PdAg [C2/m] by r²SCAN → DOS within ~0.2 eV of E<sub>F</sub> 0.448 states/eV per atom, Fermi velocity averaged over the Fermi surface 5.275 10⁵ m/s
KSr<sub>2</sub>O<sub>6</sub>I [R-3], +0.75% (11-20) biaxial strain by HSE → calculated bandgap energy 4.6 eV
Al<sub>2</sub>NP [Pmc2<sub>1</sub>], -2% (010) biaxial strain by GGA-PBEsol → average volume per atom 14 Å3/atom
Mg<sub>2</sub>Cd<sub>2</sub>SeS<sub>3</sub> [P1] by GGA-PBEsol → K<sub>0</sub> 49 GPa
Au<sub>5</sub>In [C2/m] by r²SCAN → average volume per atom 18 Å3/atom
Li<sub>2</sub>CaCl<sub>2</sub>Br<sub>2</sub> [Cmmm] by PBE0 → average volume per atom 24 Å3/atom
H<sub>4</sub>CuO<sub>2</sub>Br<sub>2</sub> [C2/m] by SevenNet-0 (machine-learned potential) (remark: not the ground state; without LO-TO splitting) → maximum zone-center phonon frequency (no LO-TO splitting) 3376 cm^-1
Ag<sub>3</sub>NbSe<sub>4</sub> [P-43m] by rMS-RPBEl → effective mass of electrons 1.25 m₀